First-principles data

Within HSE06, a P atom occupying a Se lattice site (site 3 of 3) in ZrMoSe₃Te (P3m1, No. 156) (1 in 12) is found to have a density of states within about 0.4 eV of the Fermi level of 0.229 states/eV per atom.
A nanosheet of MnSnS₄ was studied in LDA (remark: doubtful: the moment doesn't fit the electron count, so bands are partly filled on this k-mesh), where its largest spin moment on one atom equals 3.124 μB.
Within r²SCAN, a Pt atom occupying a Ni lattice site in NiC₂O₄ (P2₁/c, No. 14) (1 in 4) (remark: not the ground state) is found to have a lattice constant a of 5.215 Å, a lattice constant b of 5.816 Å, a lattice constant c of 5.910 Å and a change in volume per atom of 14.96 %.
Within r2SCAN+D3(BJ), ScSb₃Se₄TeS (Pm, No. 6) is found to have a mean electron mass of 0.43 m_e.
Within r²SCAN, neutral antisite Mn on the Pt sublattice in ZrMnPt₂ (P4/mmm, No. 123) (32-atom cell) is found to have a mean outward shift of the defect site's first shell of neighbours of -0.004 Å and a largest shift of a host atom of 0.029 Å.
Within HSE06, the CaY₂Cu₆(10-10) surface (P6/mmm, No. 191) (18.8 Å film) is found to have a calculated band gap of 0.0 eV.
Within MACE-MPA-0+D3(BJ) (machine-learned potential), a neutral Al interstitial in InGa2AlO6 (R-3) (40-atom cell, from the pure elements) is found to have a defect formation energy of -0.8 eV.
Within vdW-DF-cx, a neutral N vacancy (next to 5 Ti and 1 V) in Ti2VCN2 (I4mm) (30-atom cell) is found to have a density of states within about 0.4 eV of the Fermi level of 0.463 states/eV per atom.
Within r²SCAN, the CaY₅Se₆(010) surface (C2/m, No. 12) (6.0 Å film) is found to have a mean distance to the nearest neighbour of 2.827 Å, a distance between the film's outermost nuclei of 4.246 Å and a shortest distance between two atoms of 2.757 Å.
A (110) film of Hf5RuRh4 (about 9 Å thick, with Cu for the outermost Rh) was studied in HSE06, where its work function equals 4.1 eV.
the Hf₃AuGa₃(100) surface (C2/m, No. 12) (9.6 Å film) was studied in PBEsol, where its density of states within about 0.2 eV of the Fermi level equals 0.758 states/eV per atom.
Within r²SCAN, an In atom occupying a Ge lattice site in Hf₃Ge₂ (P4/mbm, No. 127) (1 in 12) is found to have a lattice constant a of 7.168 Å, a lattice constant c of 3.700 Å, a mean distance from the doped site to its 9 nearest neighbours of 2.862 Å and a change in volume per atom of 1.391 %.
A neutral Br vacancy (3-fold site) in Zn3AsBr2I (Pm) (28-atom cell) was studied in PBEsol, where its mean outward shift of the defect site's first shell of neighbours equals 0.056 Å and its largest shift of a host atom equals 0.096 Å.
Within r²SCAN, the (110) surface of Co4Pd3 (Immm) (10.5 Å film) (remark: doubtful: it includes the strain energy of another functional's geometry) is found to have a surface energy of 1.7 J/m2.
Within HSE06, Ge substituting for Sb (5-fold site) in CuTi2Sb3 (P-4m2) (1 in 12) is found to have a density of states within about 0.4 eV of the Fermi level of 0.455 states/eV per atom.
Within r²SCAN, an Al atom occupying a B lattice site in Hf₄In₂BN (P-3m1, No. 164) (1 in 4) is found to have a density of states within about 0.4 eV of the Fermi level of 0.417 states/eV per atom.
the Ca₃Mg₂Al(110) surface (P4/mmm, No. 123) (10.8 Å film) was studied in mTASK, where its density of states within about 0.2 eV of the Fermi level equals 0.675 states/eV per atom.
the PdCo₂Ge₂(101) surface (P4/mbm, No. 127) (8.8 Å film) was studied in HSE06 (remark: doubtful), where its work function equals 4.5 eV.
A nanosheet of Sc₂Bi₂Sb₂Te₉ was studied in HSEsol, where its electron affinity equals 4.1 eV.
A neutral Au vacancy (14-fold site) in Au3AgZn4 (R-3m) (32-atom cell, from the pure elements) was studied in PBEsol, where its defect formation energy equals 0.9 eV.
Within r²SCAN, an Ir atom occupying a Ti lattice site in LiNbO3-type MgTiO₃ (7.14% Ir) is found to have a net spin moment of the cell of 1 μB and a largest spin moment on one atom of 0.539 μB.
the Ni₄Au₂Sn₇(100) surface (C2/m, No. 12) (13.2 Å film) was studied in MACE-MPA-0 (machine-learned potential), where its surface energy equals 0.7 J/m2.
Within PBEsol, the Mg₄IrCu₂(0001) surface (R-3m, No. 166) (14.1 Å film) is found to have a surface energy of 0.9 J/m2.
Within v2-sregTM, the ZrTiSn(001) surface (P4/nmm, No. 129) (7.7 Å film) is found to have a work function of 3.7 eV.
Neutral antisite Te on the Ge sublattice in Y₃GeTe₂ (P-3m1, No. 164) (24-atom cell) was studied in r2SCAN+SOC, where its density of states within about 0.4 eV of the Fermi level equals 0.399 states/eV per atom.
the K₂MoO₂S₂(001) surface (C2/c, No. 15) (12.3 Å film) was studied in r²SCAN, where its electron affinity equals 3.6 eV.
Within r2SCAN+rVV10, Y4RuNi3 (P4/mmm) is found to have a density of states within about 0.2 eV of the Fermi level of 0.525 states/eV per atom.
TaVP₂O₁₀ (P4mm, No. 99) was studied in PBEsol, where its energy of formation equals -2.5 eV/atom.
Within LDA, a sheet of InGaSe2 (Imm2) (2 layers) is found to have a calculated band gap of 1.1 eV.
Ag₂CdSnSe₄ (Pm, No. 6) was studied in HISS, where its calculated gap between filled and empty levels equals 0.194 eV.
PtNi2PdGe2Si2 (I4mm) was studied in PET-OMat-S (machine-learned potential), where its volume equals 14 Å³/atom.
Within PET-OMat-S (machine-learned potential), VW₂Fe₄Ga (Pmmm, No. 47) is found to have a transverse speed of sound in a polycrystal of 2.195 km/s and an elastic Debye temperature of 314.7 K.